Simulation summary

* aqueous WO₂(OH)-OWO₂OH + OH⁻ reaction (W–O cleavage, WO₃ cluster model), 3 further explicit waters, etchant at 1 mol/L, hydrolysis: ωB97M-V/SMD//B3LYP-D4 (remark: this method missed its lab check; the vibrations don't confirm a saddle; the metal has fewer neighbors than in many solids, so may react far more easily than its film; the metal may hold too few waters; ωB97M-V's barriers on metals are below measured ones; forms with a further bridge, which can be much lower, were left out) gas-phase electronic contribution to the activation free energy at 25 °C 56.8 kJ mol⁻¹, contribution of implicit solvation to the free energy of activation at 25 °C -14.5 kJ mol⁻¹, ZPE correction to the activation free energy at 25 °C -6.3 kJ mol⁻¹, thermal enthalpy contribution to the Gibbs free energy of activation at 25 °C -0.8 kJ mol⁻¹, −TΔS‡ at 25 °C 0.5 kJ mol⁻¹
* one Na atom on free-standing pristine monolayer WSe₂ in the 1H phase, under 2% biaxial tension, where it lands, in a periodic sheet of 81 atoms: HSE06+rVV10 on r²SCAN+rVV10 geometries (remark: the spin state depends on the k-mesh) HOMO level, with the atom-side vacuum level as zero -3.45 eV, E_LUMO vs. vacuum level on the side with the atom -3.19 eV
* (101) face of alpha-cristobalite SiO₂ carrying 4.9 hydroxyls per square nanometre as single silanols, W atom (in Cl3H2NW; bonded to N and 3 Cl, and to 2 O of the surface) of the adsorbed product of the step O-WCl4* + NH3 → O-WCl3(NH2)* + HCl (earlier: WCl5 binds at O-H and loses Cl as HCl), coverage 0.61 per nm²: r²SCAN ΔSCF on r²SCAN+rVV10 geometries (remark: its lab check passed, but had no case like this; its calibration, in a metal, may not carry over; the product may have lower forms; about the mean of a spin-split line; less sure for a transition metal in a compound) EB(W 4f7/2) (adsorbate-free surface E_vac = 0, calibrated to one experimental line) 40.62 eV
* formation of the neutral aqueous complex [RhCl₃(H₂O)₃] from [RhCl₂(H₂O)₄]⁺ and Cl⁻ with release of H₂O: ωB97M-V/SMD//B3LYP-D4 with no outer waters (remark: this method missed its lab check; the method's mean absolute error on like measurements is 9.3 log units) binding constant expressed as log10 K at 25 °C 10.2, standard molar Gibbs energy of reaction at 25 °C -58.3 kJ mol⁻¹
* PtF₆ + B → PtF₅ + BF reaction with all species adsorbed on Pt(111): optB88-vdW//rev-vdW-DF2 (remark: this method puts whole depositions too far uphill) energy change of the surface reaction, each species adsorbed on its own -2.99 eV
* fully H-covered Si(111) (one terminal H per top Si), Cl atom (in ClOS; bonded to S) of reacted SOCl2 (split into ClOS (on Si) and Cl (on Si)), coverage 0.87 per nm²: r²SCAN+rVV10 (remark: other products may be lower) Cl–S bond length 2.02 angstrom, height relative to the topmost heavy atom of the surface before adsorption 3.6 angstrom
* diamond (carbon), Te_C center, charge +1, 1 unpaired electron, no free-carrier scattering, 1e20 defects/cm³, 300 K, relaxation-time approximation: HSE06 (partly with r²SCAN force constants) + T-matrix and Boltzmann transport (remark: the same calculation in r2SCAN missed its lab check on dopants that give free carriers; leaves out scattering by the defect's spin or reorientation; from a small supercell, whose images affect the defect strongly) frequency below which phonons contribute 50% of κL 14 THz, phonon mean free path ℓ at which the normalised accumulated κ is 50% 77 nm
* gaseous PO2H, name: hydridodioxophosphorus: binary-encounter-Bethe (BEB) theory on G0W0 levels//ωB97X-D3(BJ) (remark: not checked against measurements) electron impact energy at maximum σ_ion 90 eV
* Si₃H₈ adsorbed on Si-terminated TaSi₂(101̄2) precovered with 15.7 F per nm², 1.53 nm² cell: optB88-vdW//rev-vdW-DF2 (remark: the same calculation in rev-vdW-DF2 missed its lab check on clean surfaces; the surface itself rearranges; the layer rearranges into a lower form than its reference; an adsorbed state may be short-lived; it may split as it lands; the layer has a lower arrangement that the search missed; the search may have missed a lower arrangement of the layer; may include a further rebuilding of the surface; the clean surface was searched harder than the layer; it binds differently on the clean surface) change in adsorption energy relative to the clean surface (positive = weaker binding) 0.38 eV
* reaction Zr(CH3O)(MeCp)2(CH3)* → Zr(CH3O)(MeCp)2(CH2)* + H* on Si-terminated ZrSi2(021) (axes c < a < b): harmonic transition-state theory on rev-vdW-DF2 (remark: this method missed its lab check on barriers) log₁₀ of the forward rate constant kf (s⁻¹) at 200 °C 6.5, log₁₀ of the forward rate constant kf (s⁻¹) at 300 °C 7.6, log₁₀ of the forward rate constant kf (s⁻¹) at 400 °C 8.5, log10 of the reverse rate constant in s⁻¹ at 300 °C, per site at unit coverages -0.4, common logarithm of the reaction probability per molecule striking the surface from the gas at 300 °C -0.3
* amorphous indium-zinc oxide (5:1 In:Zn), In atom (bonded to 6 O; 3.64 Å from the defect) at an O vacancy holding two H (charge +2; as one H on metal and a hydroxyl; the missing O was bonded to 2 In and 1 Zn; nearest metals Zn at 1.9 Å, In at 2.3 Å, In at 2.5 Å, Zn at 2.7 Å and In at 3.4 Å): HSE06 on r²SCAN geometries (remark: such values missed their lab check, which had only other elements; a learned potential made the glass) quadrupole coupling constant C_Q of ¹¹⁵In 175 MHz
* a single Cu adatom on two layers of pseudomorphic Co on Rh(111): transition-state theory on PBEsol (remark: not checked against measurements; the adatom is metastable, as it's lower once it enters or rearranges the surface; a lower route may have been missed; the added element's arrangement is assumed; the prefactor is assumed, and may be tenfold off) adatom-surface atom exchange rate per path at 25 °C 1400 s⁻¹, adatom-surface atom exchange rate per path at 100 °C 99000 s⁻¹, adatom-surface atom exchange rate per path at 250 °C 1.3e+07 s⁻¹, adatom-surface atom exchange rate per path at 400 °C 1.9e+08 s⁻¹